DFT results

Task: estimate the LAK on r2SCAN geometries result for an H atom (neighbours Ga at 1.66 Å (which has 3 O), In at 1.98 Å (3 O); nearest O at 2.77 and 2.80 Å) at an O vacancy holding one H (charge 0; as H on metal; the missing O was bonded to 2 In and 1 Ga; nearest metals Ga at 1.8 Å, In at 2.0 Å, In at 3.0 Å, Zn at 3.1 Å and In at 3.8 Å) in low-density amorphous structure of InGaZnO4 at 4.75 grams per cubic centimetre (remark: not checked against measurements; a learned potential made the glass; this form is never the stable one in HSE06).
Answer: isotropic ¹H hyperfine coupling 6.3 MHz, principal ¹H hyperfine value (smallest in size) 4.6 MHz, principal ¹H hyperfine value (middle in size) 4.7 MHz and principal ¹H hyperfine value (largest in size) 9.5 MHz

Task: estimate the r²SCAN result for an H atom (neighbours Zn at 1.75 Å (which has 4 O), In at 2.10 Å (4 O); nearest O at 2.29 and 2.43 Å) at interstitial H (charge 0; as H on metal; nearest metals Zn at 1.7 Å, In at 2.1 Å, In at 3.0 Å, In at 3.1 Å and In at 3.2 Å) in amorphous In-Zn oxide (In:Zn = 5:1) (remark: a learned potential made the glass; the structure isn't a minimum in HSE06; this form is never the stable one in HSE06).
Answer: isotropic ¹H hyperfine coupling 635 MHz, principal ¹H hyperfine value (smallest in size) 634 MHz, principal ¹H hyperfine value (middle in size) 635 MHz and principal ¹H hyperfine value (largest in size) 636 MHz

Task: estimate the LAK on r2SCAN geometries result for an H atom (neighbours In at 1.78 Å (which has 4 O); nearest O at 2.45 and 2.47 Å) at an O vacancy holding one H (charge 0; as H on metal; the missing O was bonded to 2 In and 2 Zn; nearest metals In at 2.0 Å, Zn at 2.0 Å, In at 2.2 Å, Zn at 2.7 Å and Ga at 3.6 Å) in In-Ga-Zn oxide (amorphous, 5:1:6 metal atomic ratio) (remark: not checked against measurements; a learned potential made the glass; this form is never the stable one in HSE06).
Answer: isotropic ¹H hyperfine coupling 60.4 MHz, principal ¹H hyperfine value (smallest in size) 59.1 MHz, principal ¹H hyperfine value (middle in size) 59.5 MHz and principal ¹H hyperfine value (largest in size) 62.5 MHz

Task: estimate the HSE06 on r2SCAN geometries result for an H atom (neighbours Zn at 1.71 Å (which has 4 O), Zn at 1.72 Å (4 O); nearest O at 2.43 and 2.46 Å) with the most spin in its sphere at interstitial H (charge 0; as H on metal; nearest metals Zn at 1.7 Å, Zn at 1.7 Å, Ga at 2.5 Å, Zn at 2.9 Å and In at 3.4 Å) in In-Ga-Zn oxide (amorphous, 1:3:6 metal atomic ratio) (remark: a learned potential made the glass; the structure isn't a minimum in HSE06; this form is never the stable one in HSE06).
Answer: isotropic ¹H hyperfine coupling 861 MHz, principal ¹H hyperfine value (smallest in size) 859 MHz, principal ¹H hyperfine value (middle in size) 861 MHz and principal ¹H hyperfine value (largest in size) 864 MHz